iridium indium nitride Ir3InN [Pm-3m, No. 221]
functional: r2SCAN
E_f: 0.52 eV per atom

pyrochlore Lu2Ge2O7 [Fd-3m]
functional: r2SCAN+rVV10
E_f: -2.92 eV per atom

Li2YON [P3m1]
functional: r2SCAN
E_f: -1.90 eV per atom

tantalum aluminum boride TaAlB4 [P6/mmm, No. 191]
functional: r2SCAN
E_f: -0.38 eV per atom